polar o-HfO₂ with 6.25% of the cations replaced by Sn (biaxially strained (0%) (001) film, one Hf₃₀Sn₂O₆₄ special quasi-random supercell, monodomain state, direction 1 the long axis and direction 3 the polar axis, with P measured from fluorite) was studied in r²SCAN (remark: not checked against measurements), where its piezoelectric stress constant e33 equals -1.63 C m⁻², its piezoelectric stress constant e31 equals -2.53 C m⁻², its piezoelectric stress constant e32 equals -1.68 C m⁻², its piezoelectric stress constant e15 equals -0.42 C m⁻² and its piezoelectric stress constant e24 equals 0.52 C m⁻².
Within r²SCAN-D4/SMD//B3LYP-D4, the aqueous cleavage of the Si-O bond of Si(OSiH3)(OH)2-OSiH3 (a cluster model of SiO2) by H3PO4 (1 further explicit water, etchant at 1 mol/L, associative path) (remark: this method missed its lab check) is found to have a relative Gibbs energy of the pre-reactive complex (25 °C, separated reactants as zero) of 10.0 kJ mol⁻¹, a free energy of the Si–O bond-forming transition state TS1 relative to the isolated reactants at 25 °C of 43.5 kJ mol⁻¹, a free-energy difference at 25 °C (first intermediate, an adduct, minus separated reactants) of 35.4 kJ mol⁻¹, a Gibbs free energy of the second transition state (H transfer) relative to the separated reactants at 25 °C of 70.8 kJ mol⁻¹, a relative Gibbs energy of the adduct INT2 (25 °C, separated reactants as zero) of 59.9 kJ mol⁻¹ and a Gibbs free energy of TS3 (Si-O bond cleavage) relative to the separated reactants at 25 °C of 61.8 kJ mol⁻¹.
An In atom (with a share of the trapped electrons; neighbours O at 2.06, 2.14, 2.26 and 2.35 Å; nearest metal Ga at 2.60 Å; 3.8 Å from the defect) at interstitial H (charge -1; as a hydroxyl; nearest metals Zn at 2.3 Å, Zn at 2.4 Å, Zn at 2.6 Å, Ga at 2.8 Å and Ga at 3.5 Å) in amorphous In-Ga-Zn oxide (In:Ga:Zn = 1:2:1) was studied in r²SCAN (remark: a learned potential made the glass; metals trap two of the electrons, and in HSE06 such forms are almost never as stable as charge +1; includes a lasting rearrangement of the glass), where its additional s electron count in the atom's sphere compared with its defect-free value equals 0.14.
Within RPBE, adsorbed Mg cluster of size n = 5 on Mo(110) (unreacted on the surface) (remark: the same calculation in r2SCAN+rVV10 missed its lab check) is found to have an energy of the heaped or upright form relative to the flat-lying form of 1.16 eV.
gas-phase ligand exchange between MoOF₄ and SiH₂I₂ to form MoOF₃I and SiH₂FI was studied in ωB97X-D3(BJ), where its S(products) − S(reactants) at 298 K and 1 bar equals 18.5 J/(mol K) and its ZPE correction to ΔH_rxn equals 0.5 kJ mol⁻¹.
Within HSE06, Ir on Ta's site in Aurivillius-phase SrBi2Ta2O9 (Cmc21) is found to have a nearest-neighbour Ir–O distance, charge state -1 of 1.93 angstrom, an Ir off-site displacement, q = -1 of 0.09 angstrom, a nearest-neighbour Ir–O distance, charge state -2 of 2.01 angstrom and an Ir off-site displacement, q = -2 of 0.11 angstrom.
Within PBEsol with a finer k-mesh on r²SCAN+rVV10 geometries, a ferroelectric Pca2_1 Hf₀.₅Zr₀.₅O₂(001) film sandwiched between Ta-terminated TaN(111) electrodes under short-circuit conditions (thickness 8 cation planes, ordered alloy, NaCl-type TaN strained to the film, abrupt single-domain model, cubic fluorite as the polarization reference, top interface with 1/2 additional H per outermost cation, polarization up (toward the top)) (remark: not checked against measurements; an electrode reconstructed; an electrode reconstructed in the reference capacitor; includes any change in the interface's reconstruction) is found to have an energy change from the stoichiometric interface, relative to H₂ at 0 K, uncorrected of -1.08 eV per H added.
Within rev-vdW-DF2, the band of the Hf-Cl stretch of Cl bonded to two Hf (one mode per cell) at the reacting site after the step O-H* + HfCl4 → O-HfCl3* + HCl on hydroxylated m-HfO₂(001) (7.6 μ-OH per nm²) (1.1 nm² surface cell) (remark: the product may have lower forms) is found to have a bond length averaged over the stretching bonds of 2.433 angstrom.
Within HSE06, V_O near the interface of orthorhombic HfO₂ with its (100) face on amorphous SiO₂ (o-HfO₂, d = 0.4 Å from interface 2, 2 Hf neighbours) (remark: one site in one model; this method missed its lab check) is found to have an isotropic 177Hf hyperfine splitting constant of the atom bearing the most spin density, in the +1 charge state of 259.7 MHz.
Within PBEsol, HfO₂:Tm (Pca2₁, 6.25% cation-site substitution, 1.56% of O sites vacant for charge balance) (no applied stress, one SQS realization with cell contents Hf₃₀Tm₂O₆₃) (remark: not checked against measurements) is found to have a ⟨ε_∞⟩ of 5.07.
Within r²SCAN-D4//ωB97X-D3(BJ), the gas-phase dissociative electron attachment e⁻ + InMe(NMe3) → In(NMe3)⁻ (as loosely held pieces) + CH3 (remark: not checked against measurements; another form is lower in this method) is found to have a 0 K thermochemical threshold energy of 1.92 eV.
Within r²SCAN, C replacing N neighboring C replacing B in hexagonal BN (0 charge state, lattice parameters fixed at experimental values) is found to have an avg. Bader charge (2 N sites, 1.9 Å from defect center) of -1.86 e, an avg. Bader charge (2 B sites, 2.0 Å from defect center) of 2.12 e, an avg. Bader charge (2 B sites, 2.6 Å from defect center) of 2.21 e, an avg. Bader charge (2 N sites, 2.6 Å from defect center) of -2.21 e, an avg. Bader charge (2 B sites, 3.1 Å from defect center) of 2.22 e and an avg. Bader charge (2 N sites, 3.2 Å from defect center) of -2.21 e.
A Fe substitutional in diamond-cubic Ge (at the measured lattice, charge -2, spin 2, about D2d symmetry) was studied in PBEsol on HSE06 geometries (remark: another electronic state than HSE06's), where its total iron spin population equals 3.04 electrons and its total germanium spin population equals 0.96 electrons.
the splitting of surface-bound SiH₂Cl₂ into adsorbed SiH₂Cl and one chlorine adatom on the silicon-terminated (101̄2) face of TaSi₂ precovered with 7.9 bromine atoms per square nanometer (supercell area of 1.53 nm²) was studied in harmonic transition-state theory on RPBE//rev-vdW-DF2 (remark: the surface itself rearranges; an adsorbed state may be short-lived; it may split as it lands; the layer has a lower arrangement that the search missed; the layer rearranges into a higher form than its reference, and a lower one may exist; may include a further rebuilding of the surface; only an estimate, as no saddle converged; the reactant is unbound in this method, so this means little), where its log10 k_fwd (s⁻¹) at 200 °C equals -25.8, its log10 k_fwd (s⁻¹) at 300 °C equals -19.5 and its log10 k_fwd (s⁻¹) at 400 °C equals -15.0.
SiFI₂(ads) → SiFI(ads) + I(ads) on CoSi₂(110) with mixed Co/Si termination was studied in RPBE//rev-vdW-DF2, where its activation barrier relative to the adsorbed reactant equals 0.04 eV.
SiH₃CH₃ adsorbed on Ni/Si-terminated NiSi(111) precovered with 1.9 dmap per nm² (1.54 nm² cell, dmap: 1-dimethylamino-2-propoxide) was studied in optB88-vdW//rev-vdW-DF2 (remark: the same calculation in rev-vdW-DF2 missed its lab check on clean surfaces; an adsorbed state may be short-lived; the layer has a lower arrangement that the search missed), where its adsorption energy E_ads (negative = bound) equals -0.46 eV.
Within HSE06, a Si dangling bond (backed by three Si, a centre of the Pb family) with Sb in place of the Si near the interface of Si₄O₅N₂ on (001)-oriented Si (z = 0.9 Å into Si, with z = 0 at interface 1) (remark: one site in one model) is found to have a total spin magnetisation in charge state 0 of 0.00 Bohr magnetons, a shortest bond length of the Sb atom, to Si, charge state 0 of 2.507 angstrom and a partial charge of the antimony atom from intrinsic atomic orbitals, charge state 0 of -0.05 e.
Within HSE06, Ga substituting for Si near the SiO₂/GaN interfaces on both polar faces (a-SiO₂/GaN(0001̄) N-face, interface 2, 2.0 Å into the a-SiO₂, site bonded to 1 N and 3 O) (remark: one site in one model) is found to have a total spin magnetisation in charge state -1 of 0.00 Bohr magnetons, a shortest bond length of the Ga atom, to O, charge state -1 of 1.797 angstrom and a partial charge of the gallium atom from intrinsic atomic orbitals, charge state -1 of 1.10 e.
Within HSE06 on r²SCAN geometries, the metal atom (of those within 4 Å) whose 1s level changes most at interstitial H (charge +1) in In-Ga-Zn oxide (amorphous, 2:1:1 metal atomic ratio) (remark: such values missed their lab check; a learned potential made the glass; some sites aren't minima in HSE06; some sites include a lasting rearrangement of the glass) is found to have a mean absolute ⁶⁷Zn quadrupolar coupling constant C_Q over 7 sites where that atom is Zn of 32.3 MHz, a ⁶⁷Zn C_Q magnitude (min of 7 Zn sites) of 9.1 MHz, a largest absolute ⁶⁷Zn NQCC (C_Q) of 7 sites with Zn in that position of 52.0 MHz and a SD (1σ) of abs(C_Q) for ⁶⁷Zn over 7 Zn sites of 17.3 MHz.
Within r²SCAN with semicore states, an O atom (bonded to 2 Ga and 1 Zn at 1.85 to 2.00 Å) in In-Ga-Zn oxide (amorphous, 1:1:2 metal atomic ratio) (no defects, quench #8) (remark: such values missed their lab check; a learned potential made the glass) is found to have an electric quadrupole coupling constant C_Q of the O-17 nucleus of 4.63 MHz.
Within r²SCAN, C replacing Al in wurtzite AlN (P6₃mc, #186) (charge 0, Cs symmetry, local vibrational mode: the 2nd highest of 3) is found to have a ¹²C→¹³C isotope shift of the harmonic frequency for the defect's C atom of -23.0 cm^-1.
An O atom (bonded to 1 Ga and 3 Zn; 3.95 Å from the defect) at an O vacancy holding one H (charge +1; as H on metal; the missing O was bonded to 2 Ga and 1 Zn; nearest metals Ga at 1.8 Å, Zn at 2.0 Å, Ga at 2.8 Å, Zn at 3.3 Å and Ga at 3.5 Å) in In-Ga-Zn oxide (amorphous, 1:3:2 metal atomic ratio) was studied in r²SCAN (remark: such values missed their lab check; a learned potential made the glass; includes a lasting rearrangement of the glass), where its electric quadrupole coupling constant C_Q of the O-17 nucleus equals -1.83 MHz and its electric field gradient asymmetry parameter equals 0.71.
One impact of a neutral 35 eV Ar atom on rearranged form of bare β-Si3N4(0001) (incident along the normal, aimed at a point 0.1 Å from the highest atom, which is N, on a line that passes 0.10 Å from N at the top and 1.47 Å from Si 0.6 Å below the top, slab at 0 K, depths below the host's highest atom, negative above it) was studied in r²SCAN molecular dynamics (remark: one trajectory, not a mean), where its distance from the projectile to the nearest atom at 1 fs equals 3.37 angstrom, its distance from the projectile to the nearest atom at 6 fs equals 2.72 angstrom, its distance from the projectile to the nearest atom at 11 fs equals 2.10 angstrom, its distance from the projectile to the nearest atom at 16.1 fs equals 1.61 angstrom, its distance from the projectile to the nearest atom at 17.2 fs equals 1.55 angstrom and its distance from the projectile to the nearest atom at 23.2 fs equals 1.46 angstrom.
the reaction Ni(iPr-dad)* → Ni(CH3CH(CH3)NCHCHNC(CH3)CH3)* + H* on Al-terminated Ni2Al3(10-11) (iPr-dad: 1,4-diisopropyl-1,4-diazabutadiene) was studied in r²SCAN+rVV10//rev-vdW-DF2 (remark: the same calculation in rev-vdW-DF2 missed its lab check), where its activation barrier relative to the adsorbed reactant equals 0.85 eV.
Within r²SCAN, an O vacancy near the interface of monoclinic ZrO2(001) on amorphous SiO2 (0.6 Å into the amorphous SiO2 from interface 2, at a site bonded to 1 Si + 1 Zr, Fermi level at the VBM of monoclinic ZrO2, against O2 molecules) (remark: one site in one model; not converged with the cell's size; not checked against measurements) is found to have a formation energy, charge state +2 of -0.30 eV.
a shorted capacitor of wurtzite Al0.67Sc0.33N (0001) between Mo(110) electrodes (8 cation planes thick, ordered alloy with zigzag chains of the rarer cation, bcc Mo strained to fit the film, abrupt single-domain model, with Pt in place of the metal of the electrode's first plane at its top interface, polarized away from the top interface) was studied in r²SCAN+rVV10 (remark: not checked against measurements; an electrode reconstructed), where its ratio of the out-of-plane polarization in the middle of the film to that of the bulk equals 97 %.
Within harmonic transition-state theory on rev-vdW-DF2, H₂* → 2 H* over hfac-covered Rh(111) at an hfac density of 1.9 nm⁻² (1.57 nm² cell, hfac: hexafluoroacetylacetonate) (remark: this method missed its lab check on clean surfaces' barriers) is found to have a log10 of the backward rate constant in site⁻¹ s⁻¹ at 300 °C and unit coverages of 9.3 and a common logarithm of the reaction probability per surface collision from the gas phase at 300 °C, layer blocking not included of 0.0.
the aqueous GeH₂(SiH₃)-SiH₃ + F⁻ reaction (Ge–Si cleavage, SiGe cluster model) (6 more waters included explicitly, 1 mol dm⁻³ etchant, proceeds directly with no adduct) was studied in PBE0-D3(BJ)/SMD//B3LYP-D4 (remark: this method missed its lab check; the change with temperature is unreliable; rough, as its top isn't a saddle; ωB97M-V's barriers for Ge and SiGe are far above those from measured etch rates), where its base-10 logarithm of the per-bond Eyring rate in s⁻¹ at 80 °C and an etchant concentration of 1 mol L⁻¹ equals -13.3.
a single Cu adatom on the Al(111) surface whose outermost layer is one-quarter Sn was studied in transition-state theory on PBEsol with r²SCAN+rVV10's prefactor (remark: not checked against measurements; the adatom is metastable, as it's lower once it enters or rearranges the surface; the added element's arrangement is assumed; the prefactor is assumed, and may be tenfold off), where its exchange rate per path with a surface atom at 25 °C equals 520000 s⁻¹, its exchange rate per path with a surface atom at 100 °C equals 1.2e+07 s⁻¹, its exchange rate per path with a surface atom at 250 °C equals 4.7e+08 s⁻¹ and its exchange rate per path with a surface atom at 400 °C equals 3.5e+09 s⁻¹.
Within r²SCAN on r²SCAN+rVV10 geometries, an I atom (bonded to Si, and to Ta of the surface; one of 2 alike) of intact adsorbed SiH2I2 on bare cubic TaN(100), distorted (coverage 0.65 per nm²) (remark: the thin slab distorts; the surface is metastable, as it has a lower form; at best metastable, as a reacted form is lower) is found to have an initial-state Bader charge of I (no core hole) of -0.56 e, a Bader charge on I in the core-hole state, including the charge of the hole of 0.00 e, a Bader electrons gained by the adsorbate upon core-hole creation (overestimates the charge transfer) of 0.45 and a range (max − min) of I 3d5/2 shifts over like atoms in the initial-state approximation of 0.06 eV.
Within ωB97M-V/SMD//B3LYP-D4, the third intermediate in the aqueous oxidation of the Si-H bond of SiF3-H by H2O2 with F⁻ (3 further explicit waters, etchant at 1 mol/L, its parts already together, multistep oxidation; at this point: adduct) is found to have a Wiberg bond index of the Si–H bond to the leaving group of 0.83, an IAO partial charge of the central Si of 1.75 e, an IAO-derived partial atomic charge on the H being displaced of -0.25 e and a Wiberg bond order of the new Si–O bond of 0.63.
Within HSE06, the C_Si defect near the SiO₂/4H-SiC interface, polar-face model 3 (1.7 Å from the Si-face 4H-SiC (0001) interface (interface 1) into the amorphous SiO₂, bonded to 4 O) (remark: one site in one model; this method missed its lab check) is found to have an effective electron correlation energy, U_eff, of the defect in charge state -1 of -2.02 eV.